Calculated properties

## Li7SbO6 (R3)
r²SCAN results
mean Bader charge (Li): 0.88 e
mean Bader charge (Sb): 2.98 e
mean Bader charge (O): -1.53 e

## La6CuAu5 (Immm)
r²SCAN results
absorption of a small sphere in water (400 to 700 nm): 31 μm²/μm³
absorption of a small sphere in water (700 to 1350 nm): 7.3 μm²/μm³